DFT results

Task: estimate the DFT (r2SCAN) result for ZnAlON (No. 29) (T/K = 600).
Answer: median phonon mean free path for heat conduction 14 nm, thermal-conductivity-weighted median phonon group velocity 3.2 km s⁻¹ and median phonon lifetime (heat-carrying modes) 5.3 ps

Task: estimate the DFT (r2SCAN) result for half-Heusler HfIrSb (T/K = 300).
Answer: κ_L 22 W/m-K, lattice contribution to thermal conductivity in the isotopically pure limit 22 W/m-K, κ_lat (grain size 100 nm) 13 W/m-K, thermal diffusivity due to phonons 11 mm²/s, constant-volume volumetric heat capacity ρc_v 1.91 MJ/(m³ K) and anharmonic phonon linewidth as a percentage of phonon frequency (weighted by heat capacity) 0.27

Task: estimate the DFT (r2SCAN) result for MgZnSi2P4 (No. 82).
Answer: rms atomic displacement of magnesium per Cartesian direction at 298 K 0.101 Å, rms atomic displacement of zinc per Cartesian direction at 298 K 0.099 Å, rms atomic displacement of silicon per Cartesian direction at 298 K 0.079 Å and rms atomic displacement of phosphorus per Cartesian direction at 298 K 0.083 Å

Task: estimate the DFT (r2SCAN) result for Li4Ba3As4 (No. 71).
Answer: rms atomic displacement of lithium per Cartesian direction at 298 K 0.145 Å, rms atomic displacement of barium per Cartesian direction at 298 K 0.107 Å and rms atomic displacement of arsenic per Cartesian direction at 298 K 0.100 Å

Q: What does HSE06 with spin–orbit coupling give for holes in CaHfS3 (Pnma)?
A: The S at carrier concentration 1e+18 cm⁻³ and T = 300 K is 412 uV/K, the S at carrier concentration 1e+19 cm⁻³ and T = 300 K is 224 uV/K, the S at carrier concentration 1e+20 cm⁻³ and T = 300 K is 97 uV/K and the S at carrier concentration 1e+21 cm⁻³ and T = 300 K is 53 uV/K.

Task: estimate the r2SCAN+rVV10 result for CsBaVS4 (Pnma) (at 300 K).
Answer: frequency ω at which the normalized cumulative κ_L reaches 50% 29 cm^-1 and frequency ω at which the normalized cumulative κ_L reaches 90% 85 cm^-1

Task: estimate the r2SCAN+rVV10 result for zinc blende HgS.
Answer: rms atomic displacement of mercury per Cartesian direction at 298 K 0.210 Å and rms atomic displacement of sulfur per Cartesian direction at 298 K 0.150 Å

Q: What does r2SCAN with spin–orbit coupling give for electrons as charge carriers in ZnRh2O4 spinel?
A: The S at carrier concentration 1e+18 cm⁻³ and T = 600 K is -667 uV/K, the S at carrier concentration 1e+19 cm⁻³ and T = 600 K is -469 uV/K, the S at carrier concentration 1e+20 cm⁻³ and T = 600 K is -275 uV/K and the S at carrier concentration 1e+21 cm⁻³ and T = 600 K is -109 uV/K.